Calculated properties

Calculations on a Ga atom (bonded to 4 O at 1.84 to 1.90 Å) in amorphous In-Ga-Zn oxide (In:Ga:Zn = 1:3:6) (defect-free, quenched sample 2) with LAK on r2SCAN geometries (remark: such values missed their lab check; a learned potential made the glass) yield a quadrupole coupling C_Q of ⁷¹Ga of 13.7 MHz.
Calculations on a Ga atom (bonded to 5 O; to 4 O without the defect; 2.57 Å from the defect) at interstitial H (charge -1; as H on metal; nearest metals Ga at 1.6 Å, Ga at 2.5 Å, Ga at 2.6 Å, Ga at 2.8 Å and Ga at 3.7 Å) in Ga2O3 with an amorphous structure with LAK on r2SCAN geometries (remark: such values missed their lab check; a learned potential made the glass; usually not the lowest form at this charge; includes a lasting rearrangement of the glass) yield a quadrupole coupling C_Q of ⁷¹Ga of 13.0 MHz.
With HSE06 on r2SCAN geometries, we obtain for a Ga atom (bonded to 4 O; 3.95 Å from the defect) at an O vacancy (charge +2; the missing O was bonded to 1 In, 2 Ga and 1 Zn; nearest metals Ga at 2.1 Å, In at 2.2 Å, Ga at 2.3 Å, Zn at 2.4 Å and Ga at 3.6 Å) in amorphous InGaZnO4 (cooled at 270 K/ps) (remark: such values missed their lab check; a learned potential made the glass) a quadrupole coupling C_Q of ⁷¹Ga of -10.2 MHz.
Calculations on a Ga atom (bonded to 4 O; 3.29 Å from the defect) at interstitial H (charge -1; as H on metal; nearest metals Ga at 1.6 Å, Ga at 2.6 Å, Ga at 3.1 Å, Ga at 3.2 Å and Ga at 3.3 Å) in In-Ga-O in the amorphous phase (In:Ga at. ratio 1:5) with r²SCAN (remark: such values missed their lab check; a learned potential made the glass; usually not the lowest form at this charge) yield a quadrupole coupling C_Q of ⁷¹Ga of -18.3 MHz and a field-gradient asymmetry η of 0.67.